DFT results

| Formula | System | Functional | Remark | Atoms-in-molecules (AIM) charge on C in the ground state [e] | Spread of initial-state C 1s binding-energy shifts over like sites (maximum minus minimum) [eV] |
|---|---|---|---|---|---|
| dehydrated a-SiO$_{2}$ surface carrying free OH groups (1.4 per nm²) alongside strained, exposed Si atoms | C atom (bonded to O and 2 C; one of 2 alike) of intact adsorbed acetylacetone (enol), adsorbed at a surface density of 0.69 × 10¹⁴ per cm² | r²SCAN on r²SCAN+rVV10 geometries | one small patch, and a learned potential made the glass; the surface is metastable, as it has a lower form; at best metastable, as a reacted form is lower | 0.69 | 0.15 |